## Zr2La2GeO9 (C2/m), P_O center (site 3 of 7), 1 in 18
DFT-PBEsol results
net spin moment of the cell: 1 μB
largest spin moment on one atom: 0.376 μB

## ThNI, Br_I center in a sheet, 12.5% Br
TASK results
ionization potential: 6.23 eV

## yttrium germanide (Y5Ge3) (Fmmm), C_i⁰ center, 32-atom cell
DFT (LDA) results
density of states within about 0.4 eV of the Fermi level: 0.822 states/eV per atom

## Sc4Te3Se3 (C2)
WC results
remark: doubtful: it includes the strain energy of another functional's geometry
formation energy: -1.40 eV/atom

## La2ZnIn (P4/mmm)
DFT-PBEsol results
lowest optical phonon at the zone centre (negative if imaginary): 81.53 cm⁻¹

## Zn3CdS2Te2 (P3m1), v_Zn⁰ center (next to 4 Te), 32-atom cell, from the pure elements
DFT (r2SCAN) results
remark: doubtful
formation energy: 2.21 eV

## gallium phosphide (GaP), Be_Ga center, 1 in 16
DFT (r2SCAN) results
lattice constant a: 5.418 Å
mean distance from the doped site to its 4 nearest neighbours: 2.201 Å
change in volume per atom: -1.813 %

## Sn3GeTe4 (P4/mmm)
PET-OMAD-S (machine-learned potential) results
volume: 29.6 Å³/atom